Calculated properties

Compound, System, Theory, Remark, Result
Be + Hf system (two neutral atoms in free space), "lowest electronic state found, spin-unrestricted", scalar-relativistic r2SCAN, "spin-contaminated, so the true ground state's may differ", net number of unpaired spins (2 Å apart) 2; net number of unpaired spins (2.2 Å apart) 2
Ga + Zr system (two neutral atoms in free space), "lowest electronic state found, spin-unrestricted", scalar-relativistic r2SCAN, -, net number of unpaired spins (0.7 Å apart) 3; net number of unpaired spins (0.8 Å apart) 3; net number of unpaired spins (0.9 Å apart) 3; net number of unpaired spins (1 Å apart) 3; net number of unpaired spins (1.1 Å apart) 1; net number of unpaired spins (1.2 Å apart) 1
pair of neutral Ti atoms in vacuum, "lowest electronic state found, spin-unrestricted", scalar-relativistic r2SCAN, -, net number of unpaired spins (0.5 Å apart) 0.00; net number of unpaired spins (0.6 Å apart) 0.00; net number of unpaired spins (0.7 Å apart) 0.00; net number of unpaired spins (0.8 Å apart) 0.00; net number of unpaired spins (0.9 Å apart) 2; net number of unpaired spins (1.6 Å apart) 2
Ni + Re system (two neutral atoms in free space), "lowest electronic state found, spin-unrestricted", scalar-relativistic PBE0, unlike r2SCAN's, net number of unpaired spins (1.4 Å apart) 3
Be + Ag system (two neutral atoms in free space), "lowest electronic state found, spin-unrestricted", scalar-relativistic r2SCAN, -, net number of unpaired spins (0.4 Å apart) 1; net number of unpaired spins (0.45 Å apart) 1; net number of unpaired spins (0.5 Å apart) 1; net number of unpaired spins (0.6 Å apart) 1; net number of unpaired spins (0.7 Å apart) 1; net number of unpaired spins (0.8 Å apart) 1
Kr + Lu system (two neutral atoms in free space), "lowest electronic state found, spin-unrestricted", scalar-relativistic Hartree-Fock, unlike r2SCAN's, net number of unpaired spins (1.1 Å apart) 5
He + Mn system (two neutral atoms in free space), "lowest electronic state found, spin-unrestricted", scalar-relativistic LDA, unlike r2SCAN's, net number of unpaired spins (0.35 Å apart) 3; net number of unpaired spins (1.2 Å apart) 3
an isolated pair of neutral Be and Ti atoms, "lowest electronic state found, spin-unrestricted", scalar-relativistic Hartree-Fock, unlike r2SCAN's, net number of unpaired spins (2 Å apart) 2
pair of neutral Re atoms in vacuum, "lowest electronic state found, spin-unrestricted", scalar-relativistic r2SCAN, -, net number of unpaired spins (1.4 Å apart) 2; net number of unpaired spins (1.5 Å apart) 2; net number of unpaired spins (1.6 Å apart) 2; net number of unpaired spins (1.8 Å apart) 2
Hf + Ir system (two neutral atoms in free space), "lowest electronic state found, spin-unrestricted", scalar-relativistic r2SCAN, -, net number of unpaired spins (1.8 Å apart) 1; net number of unpaired spins (2 Å apart) 1
Na + Bi system (two neutral atoms in free space), "lowest electronic state found, spin-unrestricted", scalar-relativistic LDA, unlike r2SCAN's, net number of unpaired spins (1.6 Å apart) 0.00
Kr + I system (two neutral atoms in free space), "lowest electronic state found, spin-unrestricted", scalar-relativistic LDA, unlike r2SCAN's, net number of unpaired spins (0.5 Å apart) 3
an isolated pair of neutral Si and Sr atoms, "lowest electronic state found, spin-unrestricted", scalar-relativistic ωB97M-V, unlike r2SCAN's, net number of unpaired spins (0.7 Å apart) 0.00
He + Nb system (two neutral atoms in free space), "lowest electronic state found, spin-unrestricted", scalar-relativistic r2SCAN, -, net number of unpaired spins (0.3 Å apart) 5; net number of unpaired spins (0.35 Å apart) 5; net number of unpaired spins (0.4 Å apart) 5; net number of unpaired spins (0.45 Å apart) 5; net number of unpaired spins (0.5 Å apart) 5; net number of unpaired spins (0.6 Å apart) 5
Ge + Ag system (two neutral atoms in free space), "lowest electronic state found, spin-unrestricted", scalar-relativistic CCSD(T), unlike r2SCAN's, net number of unpaired spins (1.5 Å apart) 1
Br + Mo system (two neutral atoms in free space), "lowest electronic state found, spin-unrestricted", scalar-relativistic LDA, unlike r2SCAN's, net number of unpaired spins (0.8 Å apart) 1; net number of unpaired spins (0.9 Å apart) 1; net number of unpaired spins (1 Å apart) 1; net number of unpaired spins (1.5 Å apart) 1; net number of unpaired spins (1.6 Å apart) 3